Calculated properties

Formula & System & Method & Remark & Result \\
\hline
Ge-doped wurtzite AlN with Ge on 6.25% of cation sites and charge-compensating vacancies on 2.08% of cation sites & 0 GPa, one Al44Ge3N48 quasirandom supercell, lowest of the unconstrained ferroelectric switching paths found, 48 formula units & r2SCAN+rVV10 & - & V_TS per cation 21.21 Å³; axial ratio c/a of the saddle-point configuration 1.614; computed bandgap energy (at the transition state) 3.09 eV \\
Si–N bond scission in SiN* to give Si* and N* on Ni/Si-terminated NiSi(111) & - & rev-vdW-DF2 & this method missed its lab check & activation barrier relative to the adsorbed reactant 0.83 eV \\
gas-phase dissociation SnMe3Br → SnMe3 + Br & - & B2GP-PLYP-D3(BJ)//ωB97X-D3(BJ) & not checked against measurements & bond dissociation energy at 0 K 3.72 eV \\
dissociation of adsorbed CH3O into adsorbed HCHO and H on Cu(111) & - & harmonic transition-state theory on RPBE//rev-vdW-DF2 & - & log10 of the rate constant of the forward reaction in s⁻¹ at 200 °C 2.0; log10 of the rate constant of the forward reaction in s⁻¹ at 300 °C 4.0; log10 of the rate constant of the forward reaction in s⁻¹ at 400 °C 5.5; log10(k_rev/s⁻¹) at 300 °C, per site at unit coverages 11.8 \\